Calculations on CaSn3O7 in P-1 with HSE06 yield a calculated Eg^dir of 3.15 eV and a calculated Eg (with SOC) of 2.99 eV.

Calculations on the Mo3As(310) surface in Pm-3n, No. 223 with r²SCAN yield a work function Φ of 4.46 eV.

Calculations on the (010) surface of Li2FeAlO4 in Pc with r2SCAN+U yield a specific surface energy of 1.43 J/m2.

Calculations on Y2Ge3Te6 in C2/m, No. 12 with derived from HSE06, and from the study of doping limits (r2SCAN+rVV10, against HSE06's band edges) yield a separation of the n-type and p-type Fermi-level pinning energies of -0.30 eV.

Calculations on SiAsSe in Pnna, No. 52 with HSE06+D3 yield a cell volume per atom of 23.0 Å^3/atom.

With r²SCAN, we obtain for the Ni2Pt2Zn3Ge(110) surface in P4/mmm, No. 123 (spin polarization neglected) a specific surface energy of 1.37 J/m2.

With r2SCAN+rVV10, we obtain for NaCu3S2 in Fd-3m, No. 227 an enthalpy of formation of -0.48 eV/atom.

With r²SCAN, we obtain for Y5As6 in R-3m, No. 166 (spin polarization neglected) a mass density of 5.59 g/cc, a cohesive energy per atom of 4.91 eV/atom and a DOS at EF of 0.241 per eV per atom.

Calculations on the Zr5CN4(01-15) surface in R-3m, No. 166 with PBEsol yield a specific surface energy of 2.17 J/m2.

Calculations on Na2Si7As6 in C2/m, No. 12 with r2SCAN+rVV10 yield an enthalpy of formation of -0.23 eV/atom.

Calculations on BaSc12Al6N9 in P-31m, No. 162 with r²SCAN yield a modulus of rigidity (G) of 43 GPa and a modulus of elasticity in tension of 108 GPa.

Calculations on CsCuMgTe2 in I-4m2 with r²SCAN yield a magnetic moment per atom of 0.00 μB per atom.

Calculations on Ni4GaSi7 in I41/a, No. 88 with r²SCAN yield a bulk modulus B of 163 GPa.

Calculations on Cs3InS3 in C2/m, No. 12 with r2SCAN+rVV10 yield an enthalpy of formation of -1.32 eV/atom.

Calculations on Ag2HfO3 in C2/m, No. 12 with HSE06 yield a calculated E_gap of 2.70 eV.

With DD-r2SCANH with spin-orbit coupling, we obtain for Cu2Mg7Zn19Te27 in Imm2, No. 44 a DD-r2SCANH minimum direct gap minus fundamental gap of 0.00 eV.